We ran r2SCAN on an O atom (bonded to 3 In and 1 Zn; 3.26 Å from the defect) at interstitial H (charge -1; as a hydroxyl; nearest metals Ga at 2.4 Å, Zn at 2.6 Å, Ga at 2.6 Å, In at 2.7 Å and In at 2.9 Å) in a-InGaZnO₄ cooled at a rate of 3 × 10¹² K/s (remark: such values missed their lab check; a learned potential made the glass; metals trap two of the electrons, and in HSE06 such forms are almost never as stable as charge +1; includes a lasting rearrangement of the glass) and found that its C_Q (e²qQ/h) of ¹⁷O is -1.87 MHz and its EFG asymmetry parameter η is 0.52.